First-principles data

1. Sr₅Ca₃N₄Se (space group Cm): PBEsol+D3(BJ) (remark: doubtful: it includes the strain energy of another functional's geometry) ΔH_mix relative to Ca₈N₄Se (F4̄3m) and Sr₈N₄Se (F4̄3m) -23.40 meV/atom